Calculated properties

Calculations on TiTaPd6 (space group P63/mmc) with r2SCAN yield a crystal density of 12.00 g/cm³, a formation energy ΔE_cp relative to the most competing phases of 22 meV per atom, an E_coh of 5.20 eV per atom and an electronic density of states at the Fermi level N(E_F) of 0.36 per eV per atom.
Calculations on Hg3Zn3Se4S2 (space group P-4m2) with r2SCAN yield a r2SCAN electronic dielectric constant of 9.87.
Calculations on CaLaAl2O5F (space group Pmma, no. 51) with r2SCAN yield an energy gain upon hole self-trapping of 0.52 eV and a self-trapped hole (STH) level above E_v of 1.54 eV.
With r2SCAN, we obtain for NbOsSb (space group Pnma) a calculated E_gap of 0.0 eV.
With r2SCAN+rVV10, we obtain for K6Li3Al3Sb2As4 (space group C2/c, no. 15) a volume per atom of 26 Å³ per atom.
With r2SCAN+rVV10, we obtain for AcCuTeSe (space group P21/c, no. 14) a calculated E_gap of 0.9 eV.
Calculations on Y4Bi2ScInS12 (space group C2/c, no. 15) with HSE06 yield a magnetic moment per atom of 0.0 Bohr magnetons per atom.
Calculations on HgV2TeO8 (space group P21/c, no. 14) with r2SCAN yield a magnetic moment per atom of 0.0 Bohr magnetons per atom.